| Compound | Symmetry | Theory | Theoretical bandgap energy [eV] |
|---|---|---|---|
| Mn9(PO4)8 | P-1, no. 2 | HSE06 | 0.52 |